DFT results

Compound  System  Functional  Remark  Mean energy of formation per adsorbate from O$_{2}$(g) at 8.1 per nm² [eV]
an adlayer of atomic O on Al/Cu-terminated η2-CuAl(001) (axes b < c < a)  1.23 nm² cell  rev-vdW-DF2  not checked against measurements; the surface itself rearranges  -4.00